With HSE06, we obtain for BaLaGaO4 (space group P21/m) a theoretical lowest direct bandgap of 5.19 eV and a bandgap calculated with spin–orbit coupling (SOC) of 5.19 eV.
With HSE06, we obtain for the potassium barium bismuth oxide KBa3BiO6 (space group R-3c, No. 167) a theoretical lowest direct bandgap of 3.36 eV, a bandgap calculated with spin–orbit coupling (SOC) of 3.29 eV and a theoretical lowest direct bandgap including spin-orbit interaction of 3.38 eV.
With HSE06, we obtain for the calcium magnesium platinum oxide Ca2MgPtO6 (space group P21/c, No. 14) a theoretical lowest direct bandgap of 0.46 eV.
With GW (G0W0@r²SCAN), we obtain for BaCa(CO3)2 (space group P321) a theoretical lowest direct bandgap of 7.76 eV, a Z factor at the valence band edge of 0.80, a quasiparticle weight at the conduction band minimum of 0.85, a bandgap calculated with spin–orbit coupling (SOC) of 7.75 eV and a theoretical lowest direct bandgap including spin-orbit interaction of 7.76 eV.
With HSE06, we obtain for C22H32Na2O16 (space group P-1) a theoretical lowest direct bandgap of 4.27 eV and a bandgap calculated with spin–orbit coupling (SOC) of 4.26 eV.
Calculations on the rubidium tin bromide Rb2SnBr4 (space group Cmmm, No. 65) with HSE06 yield a theoretical lowest direct bandgap of 3.71 eV, a bandgap calculated with spin–orbit coupling (SOC) of 3.30 eV and a theoretical lowest direct bandgap including spin-orbit interaction of 3.64 eV.
Calculations on the potassium indium plutonium chloride KInPuCl5 (space group P-1, No. 2) with HSE06 yield a theoretical lowest direct bandgap of 3.29 eV.
With GW (G0W0@r²SCAN), we obtain for YAgTe2 (space group P-421m) a theoretical lowest direct bandgap of 1.70 eV, a Z factor at the valence band edge of 0.78, a quasiparticle weight at the conduction band minimum of 0.78, a bandgap calculated with spin–orbit coupling (SOC) of 1.63 eV and a theoretical lowest direct bandgap including spin-orbit interaction of 1.66 eV.
With HSE06, we obtain for W3MoSe2S6 (space group P3m1, No. 156) a theoretical lowest direct bandgap of 1.07 eV, a bandgap calculated with spin–orbit coupling (SOC) of 0.78 eV and a theoretical lowest direct bandgap including spin-orbit interaction of 0.78 eV.
Calculations on CuInTeS (space group I212121, No. 24) with HSE06 yield a theoretical lowest direct bandgap of 0.81 eV, a bandgap calculated with spin–orbit coupling (SOC) of 0.68 eV and a theoretical lowest direct bandgap including spin-orbit interaction of 0.68 eV.
With HSE06, we obtain for Fr2OsBrClF4 (space group Fmm2, No. 42) a theoretical lowest direct bandgap of 2.12 eV.
Calculations on Rb3Bi3ZrS8 (space group R-3m) with HSE06 yield a theoretical lowest direct bandgap of 2.77 eV, a bandgap calculated with spin–orbit coupling (SOC) of 1.86 eV and a theoretical lowest direct bandgap including spin-orbit interaction of 2.23 eV.
Calculations on InBrCl2 (space group P-1) with HSE06 yield a theoretical lowest direct bandgap of 4.36 eV and a bandgap calculated with spin–orbit coupling (SOC) of 4.32 eV.
Calculations on Ca2AgFeO3Se (space group P4/nmm, No. 129) with r²SCAN yield a theoretical lowest direct bandgap of 1.55 eV.
With HSE06, we obtain for the lithium thallium samarium sulfide LiTlSm2S4 (space group Cmcm, No. 63) (remark: 4f levels left out) a theoretical lowest direct bandgap of 2.44 eV, a bandgap calculated with spin–orbit coupling (SOC) of 2.17 eV and a theoretical lowest direct bandgap including spin-orbit interaction of 2.43 eV.
With HSE06, we obtain for TmSbO4 (space group P21/c) (remark: 4f levels left out) a theoretical lowest direct bandgap of 4.45 eV, a bandgap calculated with spin–orbit coupling (SOC) of 4.32 eV and a theoretical lowest direct bandgap including spin-orbit interaction of 4.45 eV.
With HSE06, we obtain for the rubidium indium chromium oxide RbInCr2O8 (space group C2/m, No. 12) a theoretical lowest direct bandgap of 4.09 eV and a bandgap calculated with spin–orbit coupling (SOC) of 3.93 eV.
With HSE06, we obtain for K2Pt(CO3)2 (space group C2/m, No. 12) a theoretical lowest direct bandgap of 3.20 eV, a bandgap calculated with spin–orbit coupling (SOC) of 3.22 eV and a theoretical lowest direct bandgap including spin-orbit interaction of 3.25 eV.
Calculations on CaPH (space group P21/m) with HSE06 yield a theoretical lowest direct bandgap of 1.47 eV and a bandgap calculated with spin–orbit coupling (SOC) of 1.26 eV.
With HSE06, we obtain for the sodium yttrium scandium sulfide Na3YSc2S6 (space group C2/m, No. 12) a theoretical lowest direct bandgap of 3.39 eV and a bandgap calculated with spin–orbit coupling (SOC) of 2.87 eV.
With HSE06, we obtain for the strontium manganese molybdenum oxide Sr2MnMoO6 (space group I4/m, No. 87) a theoretical lowest direct bandgap of 1.95 eV.
Calculations on NaCaSiO3(OH) (space group P21, No. 4) with GW (G0W0@r²SCAN) yield a theoretical lowest direct bandgap of 7.81 eV, a Z factor at the valence band edge of 0.80 and a quasiparticle weight at the conduction band minimum of 0.87.
With HSE06, we obtain for the vanadium tungsten sulfide V4WS8 (space group P63/mmc, No. 194) a theoretical lowest direct bandgap of 0.48 eV.
With HSE06, we obtain for C7H7N13O7 (space group P-1) a theoretical lowest direct bandgap of 3.34 eV and a bandgap calculated with spin–orbit coupling (SOC) of 3.32 eV.